Computed values

3C-silicon carbide, carbon–oxygen complex (CSi–OC), 3C polytype, charge +1, spin 1/2, about C3v symmetry, nucleus: C with 4 Si at 1.88 to 1.89 Å, 5.13 Å from the atom with the most spin | PBEsol on HSE06 geometries | isotropic ¹³C hyperfine coupling constant: 12.7 MHz | dipolar ¹³C hyperfine coupling constant T (A∥ = a_iso + 2T): 0.16 MHz | spin density integrated over the atom's Voronoi cell: 0.003 electrons
diamond (carbon), substitutional sulfur (SC), charge +1, spin 1/2, about C3v symmetry, nucleus: C with 3 C at 1.52 to 1.54 Å and 1 S at 1.69 Å, 1.69 Å from the atom with the most spin, mean of 3 alike | PBEsol on HSE06 geometries | isotropic ¹³C hyperfine coupling constant: 51.4 MHz | dipolar ¹³C hyperfine coupling constant T (A∥ = a_iso + 2T): 4.81 MHz | spin density integrated over the atom's Voronoi cell: 0.051 electrons